{"formula": "surface reaction cyclo[CH2CH2CH2CHCH](ads) → cyclo[CH2CH2CHCHCH](ads) + H(ads) on Ru(10-15)", "xc": "r2SCAN+rVV10//rev-vdW-DF2", "remark": "the same calculation in rev-vdW-DF2 missed its lab check", "activation energy from the adsorbed reactant [eV]": 0.19, "transition-state energy relative to the gas-phase reactant [eV]": -2.10}
{"formula": "surface reaction CHNH2_ads → CHNH_ads + H_ads on single-crystal Mo(321)", "xc": "optB88-vdW//rev-vdW-DF2", "remark": "the same calculation in rev-vdW-DF2 missed its lab check", "activation energy from the adsorbed reactant [eV]": 0.85}
{"formula": "reaction Ti(cyclo[CCHCHCHCH])(Cp)* → Ti(Cp)* + cyclo[CCHCHCHCH]* on Si-terminated C54-TiSi2(111)", "xc": "RPBE//rev-vdW-DF2", "activation energy from the adsorbed reactant [eV]": 0.83}
{"formula": "the reaction MoO(NH)Cl* → MoO(NH)* + Cl* on Mo/N-terminated β-Mo2N(001)", "xc": "r2SCAN+rVV10//rev-vdW-DF2", "remark": "the same calculation in rev-vdW-DF2 missed its lab check; the program warned about an electronic state", "activation energy from the adsorbed reactant [eV]": 0.28}
{"formula": "surface reaction CHCHCHCCHO_ads → CHCHCHCCO_ads + H_ads on single-crystal Cu(111)", "xc": "r2SCAN+rVV10//rev-vdW-DF2", "remark": "the same calculation in rev-vdW-DF2 missed its lab check", "activation energy from the adsorbed reactant [eV]": 0.97}
{"formula": "dissociation of adsorbed Al(C2H5)3I into Al(C2H5)3* and I* on Al-terminated θ-CuAl2(001)", "xc": "optB88-vdW//rev-vdW-DF2", "remark": "the same calculation in rev-vdW-DF2 missed its lab check; only an estimate, as no saddle converged", "activation energy from the adsorbed reactant [eV]": 0.45}
{"formula": "surface decomposition of Ir(PF3)* to Ir* + PF3* over Ir(111)", "xc": "r2SCAN+rVV10//rev-vdW-DF2", "remark": "the same calculation in rev-vdW-DF2 missed its lab check", "activation energy from the adsorbed reactant [eV]": 0.53}
{"formula": "Al(CH3)2Cl* fragmentation step giving Al(CH3)Cl* + CH3* on an Ni(111) slab", "xc": "optB88-vdW//rev-vdW-DF2", "remark": "the same calculation in rev-vdW-DF2 missed its lab check; a bond is so stretched that an adsorbate may be little more than its pieces; a pose with a barely broken bond is lower; it probably has a faster way to split", "activation energy from the adsorbed reactant [eV]": 0.00}
{"formula": "Si3H8_ads → SiH3SiHSiH3_ads + H_ads on silicon-terminated Mo3Si(110)", "xc": "optB88-vdW//rev-vdW-DF2", "remark": "the same calculation in rev-vdW-DF2 missed its lab check; it probably has a faster way to split", "activation energy from the adsorbed reactant [eV]": 0.49, "transition-state energy relative to the gas-phase reactant [eV]": -1.46}
{"formula": "surface reaction CHCCHCO_ads → CHCCHC_ads + O_ads on single-crystal Rh(111)", "xc": "RPBE//rev-vdW-DF2", "activation energy from the adsorbed reactant [eV]": 1.76, "transition-state energy relative to the gas-phase reactant [eV]": -0.84}
{"formula": "RuO2_ads → RuO_ads + O_ads on aluminum-terminated RuAl(100)", "xc": "rev-vdW-DF2", "remark": "this method missed its lab check; an earlier saddle may be higher; only an estimate, as no saddle converged", "activation energy from the adsorbed reactant [eV]": 0.55, "transition-state energy relative to the gas-phase reactant [eV]": -5.77}
{"formula": "SiH2I2* dissociation to SiH2I* + I* over the Ru/Si-terminated CsCl-type RuSi(110) slab", "xc": "rev-vdW-DF2", "remark": "this method missed its lab check; it probably has a faster way to split; only an estimate, as no saddle converged", "activation energy from the adsorbed reactant [eV]": 0.14, "transition-state energy relative to the gas-phase reactant [eV]": -1.75}
{"formula": "Al–F scission in adsorbed Al(N(CH3)2)2F yielding surface-bound Al(N(CH3)2)2 and F fragments on Al-terminated γ-TiAl(110)", "xc": "r2SCAN+rVV10//rev-vdW-DF2", "remark": "the same calculation in rev-vdW-DF2 missed its lab check; the slab's lower magnetic state isn't used", "activation energy from the adsorbed reactant [eV]": 0.79, "transition-state energy relative to the gas-phase reactant [eV]": -2.41}
{"formula": "CHC_ad → C2_ad + H_ad on PtSi (011) (Si-terminated, axes b < a < c)", "xc": "optB88-vdW//rev-vdW-DF2", "remark": "the same calculation in rev-vdW-DF2 missed its lab check", "activation energy from the adsorbed reactant [eV]": 2.06}
{"formula": "the reaction Al(CH3CH(CH2)CH3)(Me-amd)* → Al(Me-amd)* + CH3CH(CH2)CH3* on Al/Sc-terminated Al3Sc(111)", "case": "Me-amd: N,N'-dimethylacetamidinate", "xc": "rev-vdW-DF2", "remark": "this method missed its lab check", "activation energy from the adsorbed reactant [eV]": 1.24}